* Ru (P63/mmc), randomly placed Br atoms on Ru sites, 6.2 per 100 lattice sites: PBEsol shortest Br–Br distance 2.94 Å, smallest separation between any bromine atom and its nearest ruthenium neighbour 2.46 Å, shortest Ru–Ru distance 2.52 Å